DFT results

We ran r2SCAN+SOC on a neutral Ni vacancy defect in CsCl-type NiGa (32-atom cell) and found that its density of states within about 0.4 eV of the Fermi energy is 0.436 states/eV per atom. We ran DFT (LDA) on Mo3Si5C8 (P3m1) and found that its density of states within about 0.4 eV of the Fermi energy is 0.397 states/eV per atom. We ran DFT-PBEsol on In incorporated on the Li sublattice in Li2 Sn5 (#127) (1 in 8) (remark: doubtful) and found that its density of states within about 0.4 eV of the Fermi energy is 0.379 states/eV per atom. We ran DFT-PBE on Cu5 W1 (#182) and found that its density of states within about 0.4 eV of the Fermi energy is 0.692 states/eV per atom, its Voigt–Reuss–Hill shear modulus is 46.24 GPa, its VRH-averaged elastic modulus E is 127.0 GPa, its single-crystal elastic constant C11 is 254.5 GPa, its single-crystal elastic constant C12 is 150.3 GPa and its single-crystal elastic constant C13 is 107.7 GPa. When a neutral H interstitial in fcc Ir (Fm-3m) (27-atom cell) is calculated with DFT-r2SCAN, the density of states within about 0.4 eV of the Fermi energy is 0.831 states/eV per atom. When a neutral Pd vacancy in HfPd2 (I4/mmm) (under +2.4% of biaxial strain in the (001) plane, 27-atom cell) is calculated with DFT-PBE, the density of states within about 0.4 eV of the Fermi energy is 0.556 states/eV per atom. We ran DFT-r2SCAN on Co1 Fe4 Ni2 Pt1 (#123) and found that its density of states within about 0.4 eV of the Fermi energy is 0.724 states/eV per atom, its DOS spin polarization near E_F is -62.51 % and its max. atomic spin moment m_s is 2.968 μB. We ran DFT-PBE on Al10 Mo1 Ti1 (#149) (remark: doubtful) and found that its density of states within about 0.4 eV of the Fermi energy is 0.478 states/eV per atom.